DFT results

- bare Ti(0001) surface, ordered monolayer of the phosphonic acid C12H27O3P (R-PO(OH)2 → RPO3H* + ½ H2, R = dodecyl), surface density 4.49 molecules per nm², 1 in each cell: BEEF-vdW on rev-vdW-DF2 geometries (remark: not checked against measurements; r2SCAN+rVV10's magnetism here may be an artefact) bare-substrate work function 4.53 eV